crystal	space group	theory	result
CdTcO4I	C2/m, monoclinic	r2SCAN shifted to the HSE06 gap	refractive index at 589 nm (along b) 2.17; refractive index at 589 nm (at 3° from c) 2.19; refractive index at 589 nm (nearly perpendicular to the bc plane) 2.26
MgNpBr6	C2/m, monoclinic	r2SCAN+rVV10 shifted to the HSE06 gap	refractive index at 589 nm (along b) 1.96; refractive index at 589 nm (at 52° from c) 2.03; refractive index at 589 nm (at 34° from a) 2.06